r2SCAN + SOC run on YHBrCl (R3m) finished: valence-band spin splitting = 78 meV, k-linear spin-splitting coefficient of the valence band = 0.45 eV Å, spin splitting ΔCB = 12 meV
r2SCAN + SOC run on Hg(PF6)Br (P1) finished: valence-band spin splitting = 8 meV, k-linear spin-splitting coefficient of the valence band = 0.11 eV Å, spin splitting ΔCB = 0.00 meV, conduction-band spin-splitting coefficient α = 0.09 eV Å
r2SCAN + SOC run on C2H5LiO2 (Pbca) finished: valence-band spin splitting = 0.00 meV, k-linear spin-splitting coefficient of the valence band = 0.00 eV Å, spin splitting ΔCB = 0.00 meV, conduction-band spin-splitting coefficient α = 0.00 eV Å
r2SCAN + SOC run on Sb2SeS2 (Pnma) finished: valence-band spin splitting = 0.00 meV, k-linear spin-splitting coefficient of the valence band = 0.00 eV Å, spin splitting ΔCB = 0.00 meV, conduction-band spin-splitting coefficient α = 0.00 eV Å
r2SCAN + SOC run on Li(NH3)At (P21) finished: valence-band spin splitting = 2 meV, k-linear spin-splitting coefficient of the valence band = 0.11 eV Å, spin splitting ΔCB = 0.00 meV
r2SCAN + SOC run on Sr2I3Br (C2/m) finished: valence-band spin splitting = 0.00 meV, k-linear spin-splitting coefficient of the valence band = 0.00 eV Å, spin splitting ΔCB = 0.00 meV, conduction-band spin-splitting coefficient α = 0.00 eV Å
r2SCAN + SOC run on Cs2Bi2Al2O7 (P-3m1) finished: valence-band spin splitting = 0.00 meV, k-linear spin-splitting coefficient of the valence band = 0.00 eV Å, spin splitting ΔCB = 0.00 meV, conduction-band spin-splitting coefficient α = 0.00 eV Å
r2SCAN + SOC run on BaAl2O(BO3)2 (R32) finished: valence-band spin splitting = 7 meV, spin splitting ΔCB = 0.00 meV
r2SCAN + SOC run on BaNiN3 (C2/m) finished: valence-band spin splitting = 0.00 meV, k-linear spin-splitting coefficient of the valence band = 0.00 eV Å, spin splitting ΔCB = 0.00 meV, conduction-band spin-splitting coefficient α = 0.00 eV Å
r2SCAN + SOC run on HgZnCl2 (I4/mcm) finished: valence-band spin splitting = 0.00 meV, k-linear spin-splitting coefficient of the valence band = 0.00 eV Å, spin splitting ΔCB = 0.00 meV, conduction-band spin-splitting coefficient α = 0.00 eV Å
r2SCAN + SOC run on Rb3NaZn2F8 (P-3m1) finished: valence-band spin splitting = 0.00 meV, k-linear spin-splitting coefficient of the valence band = 0.00 eV Å, spin splitting ΔCB = 0.00 meV, conduction-band spin-splitting coefficient α = 0.00 eV Å
r2SCAN + SOC run on Li4ScSbO6 (C2) finished: valence-band spin splitting = 0.00 meV, spin splitting ΔCB = 0.00 meV
r2SCAN + SOC run on MoO3 (P63/m) finished: valence-band spin splitting = 0.00 meV, k-linear spin-splitting coefficient of the valence band = 0.00 eV Å, spin splitting ΔCB = 0.00 meV, conduction-band spin-splitting coefficient α = 0.00 eV Å
r2SCAN + SOC run on Li2AsHS4 (Pmn21) finished: valence-band spin splitting = 0.00 meV, spin splitting ΔCB = 0.00 meV
r2SCAN + SOC run on C22H24N2O6S (P1) finished: valence-band spin splitting = 1 meV, spin splitting ΔCB = 0.00 meV
r2SCAN + SOC run on YBi3V4O16 (C222) finished: valence-band spin splitting = 4 meV, spin splitting ΔCB = 40 meV
r2SCAN + SOC run on BaGaB4O8(OH)·H2O (P-1) finished: valence-band spin splitting = 0.00 meV, k-linear spin-splitting coefficient of the valence band = 0.00 eV Å, spin splitting ΔCB = 0.00 meV, conduction-band spin-splitting coefficient α = 0.00 eV Å
r2SCAN + SOC run on C8H6ClN3O2S4 (P-1) finished: valence-band spin splitting = 0.00 meV, k-linear spin-splitting coefficient of the valence band = 0.00 eV Å, spin splitting ΔCB = 0.00 meV, conduction-band spin-splitting coefficient α = 0.00 eV Å
r2SCAN + SOC run on C4H4Mo2N2O6 (Pbca) finished: valence-band spin splitting = 0.00 meV, k-linear spin-splitting coefficient of the valence band = 0.00 eV Å, spin splitting ΔCB = 0.00 meV, conduction-band spin-splitting coefficient α = 0.00 eV Å
r2SCAN + SOC run on C22H8F8 (P-1) finished: valence-band spin splitting = 0.00 meV, k-linear spin-splitting coefficient of the valence band = 0.00 eV Å, spin splitting ΔCB = 0.00 meV, conduction-band spin-splitting coefficient α = 0.00 eV Å
r2SCAN + SOC run on Ba3P2S8 (P21/c) finished: valence-band spin splitting = 0.00 meV, k-linear spin-splitting coefficient of the valence band = 0.00 eV Å, spin splitting ΔCB = 0.00 meV, conduction-band spin-splitting coefficient α = 0.00 eV Å
r2SCAN + SOC run on RbLi2(IO3)3 (P21/c) finished: valence-band spin splitting = 0.00 meV, k-linear spin-splitting coefficient of the valence band = 0.00 eV Å, spin splitting ΔCB = 0.00 meV, conduction-band spin-splitting coefficient α = 0.00 eV Å
r2SCAN + SOC run on LiCaBr3 (P21/m) finished: valence-band spin splitting = 0.00 meV, k-linear spin-splitting coefficient of the valence band = 0.00 eV Å, spin splitting ΔCB = 0.00 meV, conduction-band spin-splitting coefficient α = 0.00 eV Å
r2SCAN + SOC run on C13H8ClNO3 (P-1) finished: valence-band spin splitting = 0.00 meV, k-linear spin-splitting coefficient of the valence band = 0.00 eV Å, spin splitting ΔCB = 0.00 meV, conduction-band spin-splitting coefficient α = 0.00 eV Å